Computed values

Formula & System & Theory & Remark & Result \\
\hline
amorphous SiO$_{2}$ with 4.1 F/nm² & ligand transfer F* + BCl3 → Cl* + BFCl2, which hands Cl to a top Si atom (originally bonded to 3 O and 1 F), 1.45 nm² cell & RPBE//r2SCAN+rVV10 & r2SCAN+rVV10 missed its lab check on barriers; one patch of a glass that a learned potential made & intrinsic barrier from the adsorbed state 1.37 eV; transition-state energy relative to the separated reactants 1.71 eV; reverse activation energy from the adsorbed products 1.60 eV; largest cumulative energy rise from any state to a later one on the reaction and desorption pathway 1.71 eV \\
fluorinated monoclinic ZrO2(-111), with 18.0 F per nm² & ligand transfer F* + AlCl(CH3)2 → CH3* + AlFCl(CH3), which hands CH3 to a top Zr atom (originally bonded to 5 F and 3 O), 1.33 nm² cell & r2SCAN+rVV10 & this method missed its lab check on barriers; a higher saddle may lie on the way; a lower path may exist; the barrier may be largely the molecule's release from another site; the starting site has a lower form; the surface is metastable, as it has a lower form & intrinsic barrier from the adsorbed state 1.28 eV; transition-state energy relative to the separated reactants -0.17 eV; reverse activation energy from the adsorbed products 1.01 eV; largest cumulative energy rise from any state to a later one on the reaction and desorption pathway 1.83 eV \\
Si(100)-(2×1):Cl with one Cl per dimer atom & etch step (*Si)2(*SiCl)SiCl + MeOH(g) → (*Si)2(*SiCl)Si(OCH3) + HCl(g) (MeOH replacing Cl), 1.18 nm² cell & RPBE//r2SCAN+rVV10 & r2SCAN+rVV10 missed its lab check on barriers & ΔE‡ relative to the adsorbed reactants 1.37 eV; transition-state energy relative to the separated reactants 1.44 eV; reverse activation energy relative to the adsorbed products 0.37 eV; max(E$_{later}$ − E$_{earlier}$) over all pairs of states on the reaction pathway, desorption included 1.44 eV \\
clean molybdenum (110) surface & reaction C6H6 → C6H5* + H* (by C-H scission), 1.12 nm² cell & r2SCAN+rVV10 & this method missed its lab check on barriers & transition-state energy relative to the adsorbed state 0.93 eV; transition-state energy relative to the separated reactants -1.87 eV \\
chlorine-covered germanium (111) surface & reaction SiH4(g) + Cl* → H* + SiH3Cl(g) (exchange with a surface group; the two bonds swap partners) at a surface Ge atom, 1.25 nm² cell & HSE06-D3(BJ)//r2SCAN+rVV10 with a CCSD(T) cluster correction & not checked against measurements & forward reaction barrier from the adsorbed state 2.05 eV; transition-state energy relative to the separated reactants 1.88 eV; reverse activation energy from the adsorbed products 2.43 eV; max(E$_{j}$ − E$_{i}$) over all states i and later states j of the reaction path, including the desorbed state 2.05 eV \\
amorphous Ta2O5 with 4.7 OH per nm² & reaction O-H* + HfCp2Cl2 → O-Hf(C5H5)Cl2* + CpH (HfCp2Cl2 = dichlorobis(cyclopentadienyl)hafnium), 1.27 nm² cell & rev-vdW-DF2//r2SCAN+rVV10 & r2SCAN+rVV10 missed its lab check on barriers; one patch of a glass that a learned potential made; the slab has a lower form & transition-state energy relative to the adsorbed state 1.01 eV; transition-state energy relative to the separated reactants -0.26 eV \\
non-crystalline HfO$_{2}$ with 6.7 surface OH groups per square nanometer & reaction O-H* + MoCl5 → O-MoCl4* + HCl at a full inhibitor layer of 3-hexyne (bound by hexyne + H* → C6H11*; 2.5 per nm²), 1.19 nm² cell & HSE06-D3(BJ)//r2SCAN+rVV10 & not checked against measurements; an unconfirmed saddle; one patch of a glass that a learned potential made; the adsorbed precursor is ionized, so this holds only at about one per cell & transition-state energy relative to the adsorbed state 1.02 eV \\
Si$_{0.5}$Ge$_{0.5}$(100)(2×1) at 1 ML H coverage (one H on each dimer atom) & reaction SiH3Me → SiH2Me* + H* (opening one of the surface's Si-Ge bonds; SiH3Me = methylsilane), 1.22 nm² cell & rev-vdW-DF2//r2SCAN+rVV10 & r2SCAN+rVV10 missed its lab check on barriers; one random arrangement of the alloy & transition-state energy relative to the adsorbed state 1.82 eV; transition-state energy relative to the separated reactants 1.57 eV \\
β-Si$_{3}$N$_{4}$(0001) surface with 6.0 NH$_{2}$ and 6.0 NH groups per nm² & etch step (*N)2(*NH)Si(NH2) + COF2(g) → (*N)2(*NH)SiF + NH2(COF)(g) (COF2 replacing NH2), 1.50 nm² cell & RPBE//r2SCAN+rVV10 & r2SCAN+rVV10 missed its lab check on barriers; a barrierless path may exist & intrinsic barrier from the adsorbed state 0.73 eV; transition-state energy relative to the separated reactants 0.83 eV; reverse activation energy from the adsorbed products 2.68 eV; largest cumulative energy rise from any state to a later one on the reaction and desorption pathway 0.83 eV \\
otherwise H-covered 4H-SiC(11-20) & reaction Cl* + H* → HCl(g) (recombinative desorption) at two bonded surface atoms (Si-Cl and C-H), 1.07 nm² cell & HSE06-D3(BJ)//r2SCAN+rVV10 & r2SCAN+rVV10 missed its lab check on barriers; no saddle was found & activation energy E$_{a}$ 4.14 eV \\
hydroxylated alpha-Al$_{2}$O$_{3}$ (0001) surface with 15.3 bridging OH groups per square nanometre & reaction O-Hf(NEtMe)3* + H2O → O-Hf(NEtMe)2(OH)* + HNEtMe (co-reactant's ligand exchange; following O-H* + Hf(NEtMe)4 → O-Hf(NEtMe)3* + HNEtMe; the grafted Hf is bonded to one O and two OH of the surface), 1.37 nm² cell & HSE06-D3(BJ)//r2SCAN+rVV10 & r2SCAN+rVV10 missed its lab check on barriers & forward reaction barrier from the adsorbed state 0.89 eV; transition-state energy relative to the separated reactants 0.28 eV; reverse activation energy from the adsorbed products 1.52 eV \\
amorphous Hf2Si2O5N2 & reaction Si-N + HF → Si-F + H-N of one molecule with one Si-N bond, at one 1.7 Å bond picked as typical, with the attacked Si bonded to 2 O and 2 N, and the leaving N to 3 Si at angles of 122° and 123° to the bond & r2SCAN on r2SCAN+rVV10 geometries & barely checked against measurements; a learned potential made the glass; other bonds change too; probably about 0.2 eV too low, to judge by coupled cluster on molecules; the search is unsure in glasses with a metal; includes the molecule's move from another atom, where it may react more easily; the attacked bond doesn't fully break; a higher saddle may lie on the way & activation energy relative to the molecule's lowest-energy state next to the bond 1.77 eV \\
bare TiN(100) & reaction SiMe3Cl → SiMe3* + Cl* (SiMe3Cl = chlorotrimethylsilane), 1.16 nm² cell & RPBE//r2SCAN+rVV10 & r2SCAN+rVV10 missed its lab check on barriers; its electronic state is in doubt & transition-state energy relative to the adsorbed state 1.03 eV; transition-state energy relative to the separated reactants 1.40 eV \\
clean Si(001)-2×1, with its top layer of Ge & reaction C (second layer) + Ge (top layer) → C (top layer) + Ge (second layer) (direct exchange between the top two layers; the two bonded atoms swap places directly, with no adatom or vacancy to help), 2.36 nm² cell & r2SCAN+rVV10 & not checked against measurements & activation energy E$_{a}$ 2.48 eV; activation energy of the reverse reaction 2.36 eV \\
otherwise H-covered Si(001)-2×1 & reaction SiHCl3(g) → SiHCl2* + Cl* (dissociative adsorption; SiHCl2 goes to the Sn atom and Cl to the Si atom) at the two atoms of one dimer (bare Si and bare Sn), 2.36 nm² cell & rev-vdW-DF2//r2SCAN+rVV10 & r2SCAN+rVV10 missed its lab check on barriers & forward reaction barrier from the adsorbed state 0.48 eV; transition-state energy relative to the separated reactants 0.09 eV; activation energy of the reverse reaction 1.73 eV; effective energy barrier (largest climb from any state to any later state on the path) 0.48 eV \\
bare W(110) & reaction HfCp(NMe2)3 → C11H22HfN3* + H* (by C-H scission; HfCp(NMe2)3 = (cyclopentadienyl)tris(dimethylamido)hafnium), 1.13 nm² cell & RPBE//r2SCAN+rVV10 & r2SCAN+rVV10 missed its lab check on barriers; crowded by its periodic images; the adsorbed molecule has a nearly broken bond & transition-state energy relative to the adsorbed state 0.85 eV \\